When 4H-SiC (P63mc) with S on 2.78% of the Si sites (1.3×10²¹ cm⁻³) (periodic array of neutral dopants, site beside 4 C (hexagonal), at the undoped r2SCAN lattice, site symmetry m, no spin-orbit coupling) is calculated with TASK on r²SCAN geometries (remark: not checked against measurements; another form is close in energy, and other methods may prefer it), the mean energy of the S s level in the conduction band (above the valence band edge) is 2.98 eV, the bottom of the S s level in the conduction band (above the valence band edge) is 2.51 eV, the top of the S s level in the conduction band (above the valence band edge) is 3.25 eV, the filling of the S s level in the conduction band is 0.0 % and the share on S of the S s level in the conduction band is 30 %.